Calculated properties

r2SCAN+rVV10//rev-vdW-DF2 run on reaction Al(CH3CH(CH2)CH3)2F* → Al(CH3CH(CH2)CH3)F* + CH3CH(CH2)CH3* on Al-terminated D023-ZrAl3(110) (remark: the same calculation in rev-vdW-DF2 missed its lab check) finished: activation energy (Ea) relative to the adsorbed reactant state = 0.03 eV, saddle-point energy with respect to the gaseous reactant = -1.95 eV
r2SCAN+rVV10//rev-vdW-DF2 run on reaction Cu(acac)2* → Cu(acac)* + acac* on Al-terminated θ-CuAl2(001) precovered with 1.6 acac per nm², 1.83 nm² cell, acac: acetylacetonate (remark: the same calculation in rev-vdW-DF2 missed its lab check on clean surfaces' barriers; the surface itself rearranges; the layer rearranges into a higher form than its reference, and a lower one may exist; an adsorbed state may be short-lived; it may split as it lands; the saddle has no imaginary mode on a rigid slab; the saddle is mainly another motion than the bond's breaking) finished: activation energy (Ea) relative to the adsorbed reactant state = 0.30 eV
r2SCAN+rVV10//rev-vdW-DF2 run on reaction Si3H8* → SiH3SiH2* + SiH3* on Si-terminated IrSi(011) (axes b < a < c) precovered with 4.4 PF3 per nm², surface cell area 1.57 nm² (remark: the same calculation in rev-vdW-DF2 missed its lab check on clean surfaces' barriers; further bonds break past the saddle) finished: activation energy (Ea) relative to the adsorbed reactant state = 1.52 eV, saddle-point energy with respect to the gaseous reactant = 1.09 eV
r2SCAN+rVV10//rev-vdW-DF2 run on step Ti(CH3CH(CH3)O)* → Ti* + CH3CH(CH3)O* on the Si/Ti-terminated Ti5Si3(0001) surface (remark: the same calculation in rev-vdW-DF2 missed its lab check; run without spin, with rev-vdW-DF2's change with spin added; the program warned about an electronic state) finished: activation energy (Ea) relative to the adsorbed reactant state = 0.72 eV
r2SCAN+rVV10//rev-vdW-DF2 run on reaction Ni(CH3NC(CH3)NCH2)(Me-amd)* → Ni(Me-amd)* + CH3NC(CH3)NCH2* on Ni/Si-terminated NiSi(010) (axes b < a < c), Me-amd: N,N'-dimethylacetamidinate (remark: the same calculation in rev-vdW-DF2 missed its lab check; the surface itself rearranges; the path may rise further; only an estimate, as no saddle converged; the top lies below the separated reactants or products) finished: activation energy (Ea) relative to the adsorbed reactant state = -0.01 eV
rev-vdW-DF2 run on H-transfer step from adsorbed CHCHCHCHCCH to the Ir(100) surface, CHCHCHCHCCH* → CHCHCCHCCH* + H* (remark: this method missed its lab check) finished: activation energy (Ea) relative to the adsorbed reactant state = 0.67 eV
RPBE//rev-vdW-DF2 run on adsorbed CH3NH2 splitting into adsorbed CH3 and NH2 on the η2-CuAl(001) slab (Al/Cu-terminated, axes b < c < a) finished: activation energy (Ea) relative to the adsorbed reactant state = 1.92 eV, saddle-point energy with respect to the gaseous reactant = 1.13 eV
RPBE//rev-vdW-DF2 run on surface reaction CH3CH2I_ads → CH3CHI_ads + H_ads on Mo(110) with 10.7 × 10¹⁴ cm⁻² of preadsorbed O, surface cell area 1.12 nm² (remark: the layer has a lower arrangement that the search missed; the layer rearranges into a higher form than its reference, and a lower one may exist; further bonds break past the saddle) finished: activation energy (Ea) relative to the adsorbed reactant state = 1.57 eV